DFT results

With PBE, we obtain for a substitutional B atom (BC) in a sheet of carbon (dopant: B, 12.5%) a thickness between the outermost atoms of 0.000 Å, a mean distance between the dopant and its 3 nearest neighbours of 1.495 Å and a ΔA_atom/A_atom of 4.343 %.
With PBE, we obtain for a neutral O monovacancy (VO) (next to 2 Li, 1 Ni and 1 W) in Li2NiO8W2 (space group P-1) (26-atom supercell) a mean outward displacement of first-shell atoms from the defect site of 0.128 Å and a maximum host-atom displacement of 0.278 Å.
With PBE, we obtain for a thin film exposing the (11-20) face of MgSe2Zn (thickness ~8 Å, Te replacing the outermost Se atoms) an electron affinity of 3.51 eV.
With WC, we obtain for the (0001) NiPt2 surface (space group P-3m1) (film thickness 6.5 Å) (remark: doubtful: it includes the strain energy of another functional's geometry) a specific surface energy of 1.59 J m-2.
Calculations on an In atom occupying an Au lattice site (InAu) in FeSi-type AuBe (site fraction 1/16) with PBEsol yield a density of states within about 0.4 eV of the Fermi energy of 0.134 states/eV per atom.
With PBEsol, we obtain for Ge substituting for Bi in a sheet of SnBiSbSe4 (1 in 4) (remark: doubtful) a work function of 5.38 eV.
Calculations on the (001) InN3Sc2 surface (space group Immm) (film thickness 4.8 Å) with PBEsol yield an average distance from each atom to its closest neighbor of 2.225 Å, an extent of the slab's atomic coordinates along the surface normal of 3.230 Å and a smallest interatomic separation of 2.182 Å.
With PW91, we obtain for Ge3Pd4Si (space group I4mm) a density of states within about 0.4 eV of the Fermi energy of 0.261 states/eV per atom.
Calculations on the (10-10) 1T-rhodium ditelluride surface (film thickness 13.5 Å) with PBE yield a work function of 4.64 eV.
Calculations on a neutral Sb vacancy (next to 3 Se and 3 Te) in a sheet of Sb2SeTe2 (35-atom cell) with PBEsol (remark: doubtful) yield a work function of 5.51 eV.
With r²SCAN, we obtain for a free-standing 2D crystal of In2SeTe (space group P6_3mc) (layer count 3) (remark: doubtful) an ionization potential of 5.07 eV.
Calculations on the (010) GePdPtSi surface (space group Pmc2_1) (film thickness 18.5 Å) with PBE yield a density of states within about 0.2 eV of the Fermi energy of 0.403 states/eV per atom.
With PBEsol, we obtain for PdPtSi (space group I-4m2) an average volume per atom of 15.2 Å3/atom.
Calculations on the (010) C54 titanium digermanide surface (film thickness 8.7 Å) with PBE yield a specific surface energy of 1.26 J m-2.
With PBEsol, we obtain for a neutral N vacancy (next to 2 Ge and 1 Si) in Ge5SiN8 (space group I-4) (28-atom cell, from the pure elements) a formation energy E_f of 3.45 eV.
With MACE-MPA-0 (machine-learned potential), we obtain for GeSi5Sn2 (space group R3m) a heat of formation of 0.13 eV/atom.
With PBE, we obtain for a neutral Se-on-Te antisite in Cd2SeTe (space group R3m) (28-atom cell, from the pure elements) (remark: doubtful: it includes the strain energy of another functional's geometry) a formation energy E_f of -0.56 eV.
Calculations on Ba6SiGeI4 (space group Fdd2) with SevenNet-0 (machine-learned potential) yield an average volume per atom of 45.7 Å3/atom.
Calculations on Al2As2GaSb (space group Cm) with PET-OMAD-S (machine-learned potential) yield a B0 of 59 GPa.
Calculations on a neutral Si monovacancy (VSi) (site 1 of 4) in MoSi8W3 (space group P2/m) (24-atom supercell) with AM05 yield a density of states within about 0.4 eV of the Fermi energy of 0.360 states/eV per atom.
Calculations on ScGa3O6 (space group R3) with WC yield a heat of formation of -2.34 eV/atom.
With vdW-DF-C09, we obtain for the (11-20) surface of Mg3ZnO4 (space group R-3m) (6.0 Å film) (remark: doubtful: it includes the strain energy of another functional's geometry) a specific surface energy of 2.49 J m-2.
With PET-MAD-S 1.6 (machine-learned potential), we obtain for C4NbSi3 (space group R3m) an average volume per atom of 11.3 Å3/atom.
With PBEsol, we obtain for neutral H in an interstitial position (H_i) in Al12W (space group Im-3) (in the aluminum-rich limit, using a cell of 26 atoms) a formation energy E_f of 0.22 eV.